First-principles data

1. PdNi3N (space group Cm): DFT-HSE06 (remark: doubtful: the average over energy may be far from the value at the Fermi level itself, and can even change the other way) DOS near E_F (about ±0.4 eV) 0.376 states/eV per atom
2. Ba4Mg4PbGe3 (space group I4mm): DFT-PBEsol DOS near E_F (about ±0.4 eV) 0.214 states/eV per atom, Voigt–Reuss–Hill shear modulus 22.87 GPa, aggregate Young's modulus Y (VRH) 56.07 GPa, maximum zone-centre vibrational frequency of the computational cell 257.4 cm-1, energy relative to the composition-weighted average of BaMgPb and BaMgGe in their P4/nmm forms 13.91 meV atom⁻¹, Poisson's ratio (Voigt–Reuss–Hill average) 0.226